First-principles data

Ga₃AlP₂As₂ (space group Amm2), -2.4% strain applied along the [010] axis / DFT (PBE) / longest distance from Al to its first shell of neighbours 2.442 Å / mean transverse strain 0.534 %
MgInAlO₄ (space group Imma) / DFT (PBEsol) / longest distance from Al to its first shell of neighbours 1.991 Å